Computed values

1. wurtzite GaN [#186], point defect Cu(Ga), charge state -1, 1 unpaired electron: r2SCAN d(Cu–N) to the closest N atom 1.97 Å, radial force constant of the shortest Cu–N pair 6.1 eV/Å², distance from Cu to each of its 2nd to 3rd closest N neighbors 2.03 Å, bond-stretching force constant between copper and each of its 2nd to 3rd closest nitrogen atoms 3.2 eV/Å², distance between Cu and its 4th closest N neighbour 2.04 Å, Cu–N stretching force constant for the 4th nearest N atom 3.5 eV/Å²
2. c-BN, point defect Cu(i), q = +1: HSE06 (remark: from a small supercell, whose images affect the defect strongly) Cu–N interatomic distance (3 closest N neighbours) 1.76 Å, force constant k of the Cu–N stretch (3 nearest N atoms) 25.1 eV/Å², Cu–B interatomic distance (3 closest B neighbours) 1.81 Å, force constant k of the Cu–B stretch (3 nearest B atoms) 14.1 eV/Å²